formula & system & theory & remark & ¹⁷O QCC (C_Q) [MHz] & EFG asymmetry parameter η \\
\hline
amorphous InGaZnO4 & O atom (neighbours Ga at 1.81 Å (which has 4 O), Zn at 1.94 Å (4 O), Zn at 2.01 Å (3 O), Zn at 2.46 Å (5 O); 2.49 Å from the defect) at interstitial H (charge -1; as H on metal; nearest metals Zn at 1.7 Å, Zn at 1.8 Å, Ga at 3.0 Å, Ga at 3.0 Å and Zn at 3.2 Å) & HSE06 on r²SCAN geometries & such values missed their lab check; a learned potential made the glass; usually not the lowest form at this charge; the sign means little, as η is near 1 & 3.34 & 0.93 \\